Simulation summary

RPBE + transition-state theory with r²SCAN vibrations run on titanium disilicide (Fddd), off-stoichiometric, +0.2 at.% Si, cell setting with c > b > a (remark: the same calculation in r2SCAN missed its lab check on diffusion in compounds; leaves out a mechanism that could be faster; a lower path may exist) finished: Arrhenius activation energy at 300 °C of the net-transport (not tracer) diffusivity of Ti (along a) = 4.00 eV, log10 of the net-transport (not tracer) diffusivity of Ti in cm²/s at 100 °C (along a) = -56.6, log10 of the net-transport (not tracer) diffusivity of Ti in cm²/s at 300 °C (along a) = -37.7, log10 of the net-transport (not tracer) diffusivity of Ti in cm²/s at 400 °C (along a) = -32.5
r²SCAN + transition-state theory with r²SCAN vibrations run on titanium monosilicide (Pnma), off-stoichiometric, +0.2 at.% Ti (remark: this method missed its lab check on diffusion in compounds; leaves out a mechanism that could be faster; uses lower magnetic states in which it wasn't relaxed; a lower path may exist) finished: Arrhenius activation energy at 300 °C of the net-transport (not tracer) diffusivity of Ti (along b) = 1.54 eV, log10 of the net-transport (not tracer) diffusivity of Ti in cm²/s at 100 °C (along b) = -26.3, log10 of the net-transport (not tracer) diffusivity of Ti in cm²/s at 300 °C (along b) = -19.0, log10 of the net-transport (not tracer) diffusivity of Ti in cm²/s at 400 °C (along b) = -17.0, prefactor of the net-transport (not tracer) diffusivity of Ti (along b) = 4e-06 cm²/s, activation volume of the net-transport (not tracer) diffusivity of Ti (along b) = 0.29 atomic volumes